{"formula": "VO", "sg": "P-62m", "case": "on the lattice of TiO", "xc": "r²SCAN", "remark": "doubtful", "computed VBM–CBM gap [eV]": 0.00}
{"formula": "TiZr3SSe7", "sg": "P3m1, No. 156", "case": "+3.6% equibiaxial strain in (0001), other strain components zero", "xc": "HSE06+D3", "computed VBM–CBM gap [eV]": 0.95}
{"formula": "Mg2CdS2Te", "sg": "Cmc21, No. 36", "case": "+4.5% equibiaxial strain in (001), other strain components zero", "xc": "r²SCAN", "computed VBM–CBM gap [eV]": 2.30}
{"formula": "stannite Cu2CdSnS4", "sg": "I-42m, No. 121", "xc": "r²SCANh", "computed VBM–CBM gap [eV]": 1.05, "expt.": "band gap = 1.29 eV (stannite, direct)"}